Calculated properties

Calculations on tetragonal magnesium nitride chloride (space group I-42d) with r2SCAN yield an E_form of -1.28 eV per atom.
Calculations on tetragonal Ba3GaS4Cl (space group I4/mcm) with r2SCAN+rVV10 yield an E_form of -2.20 eV per atom.
Calculations on cubic perovskite barium metasilicate (space group Pm-3m) with r2SCAN+rVV10 yield an E_form of -2.83 eV per atom. In the lab, BaSiO3 (P212121) shows a formation enthalpy of -1623.6 kJ/mol, or -3.3655 eV/atom (298 K).
Calculations on Ti2Ag2Al (space group I4/mmm) with PBEsol yield an E_form of -0.17 eV per atom.
Calculations on monoclinic SrCaN (strontium calcium nitride) (space group C2/m) with optB86b-vdW yield an E_form of -0.80 eV per atom.
Calculations on monoclinic Hf4N5 (hafnium nitride) (space group C2/m) with PBE yield an E_form of -1.63 eV per atom.
With r2SCAN, we obtain for monoclinic RbZn(SO4)Cl (space group P21/c) an E_form of -1.78 eV per atom.
With r2SCAN+rVV10, we obtain for Tl2PdAs2Se6 (space group P-3) an E_form of -0.28 eV per atom.
Calculations on cubic intermetallic PdPt3 (space group Pm-3m) with r2SCAN+rVV10 yield an E_form of -0.03 eV per atom.
With r2SCAN, we obtain for monoclinic sodium metathioantimonite (space group Cc) an E_form of -0.79 eV per atom.
With r2SCAN, we obtain for CdGeN2 (space group P41212) an E_form of -0.06 eV per atom.
With r2SCAN, we obtain for Ca5N (space group P-3m1) an E_form of -0.40 eV per atom.
With r2SCAN+rVV10, we obtain for triclinic RbB2F7 (space group P-1) an E_form of -3.18 eV per atom.
Calculations on Li2PtH4 (space group P42/mnm) with r2SCAN+rVV10 yield an E_form of -0.45 eV per atom.
With r2SCAN, we obtain for tetragonal barium tungsten oxide (space group I41/amd) an E_form of -2.83 eV per atom. As measured, BaWO4 (I41/a) has a formation enthalpy of -407.7 kcal/mol (298 K).
With r2SCAN, we obtain for orthorhombic ZrBeB4 (zirconium beryllium boride) (space group Cmmm) an E_form of -0.52 eV per atom.
With r2SCAN+D4, we obtain for tetragonal NOClF4 (space group I4cm) an E_form of -0.64 eV per atom.
With rev-vdW-DF2, we obtain for trigonal Sr2MgH6 (strontium magnesium hydride) (space group P-3m1) an E_form of -0.52 eV per atom.
Calculations on trigonal KBe2F5 (potassium beryllium fluoride) (space group P321) with r2SCAN+rVV10 yield an E_form of -3.45 eV per atom.
Calculations on tetragonal AlTaTe (aluminum tantalum telluride) (space group P4/nmm) with PBEsol yield an E_form of -0.19 eV per atom.
Calculations on rhombohedral potassium metathioborate (space group R-3c) with r2SCAN yield an E_form of -1.02 eV per atom.
With r2SCAN, we obtain for Ra2TiSnO6 (space group Fm-3m) an E_form of -2.82 eV per atom.
With r2SCAN+rVV10, we obtain for trigonal NaPd2S3 (sodium palladium sulfide) (space group P-3m1) an E_form of -0.62 eV per atom.
With r2SCAN, we obtain for rhombohedral SrYCuAs2 (strontium yttrium copper arsenide) (space group R3m) an E_form of -1.27 eV per atom.
With r2SCAN, we obtain for orthorhombic intermetallic ReRh2 (space group Cmcm) an E_form of -0.19 eV per atom.
Calculations on Ba4N2Te (space group P2/m) with r2SCAN+rVV10 yield an E_form of -1.02 eV per atom.
With r2SCAN+rVV10, we obtain for RbBiW2O8 (space group C2/c) an E_form of -2.24 eV per atom.
Calculations on tetragonal CuFe2InSe4 (copper iron indium selenide) (space group I-42m) with r2SCAN yield an E_form of -0.43 eV per atom.
Calculations on trigonal CaPb2As2 (calcium lead arsenide) (space group P-3m1) with r2SCAN+rVV10 yield an E_form of -0.64 eV per atom.
Calculations on monoclinic Tl2MgSiSe4 (space group Cm) with r2SCAN+rVV10 yield an E_form of -0.75 eV per atom.
With r2SCAN, we obtain for Be4BC (space group P4/mmm) an E_form of -0.08 eV per atom.
With r2SCAN, we obtain for orthorhombic HfNiSb (hafnium nickel antimonide) (space group Pnma) an E_form of -0.54 eV per atom.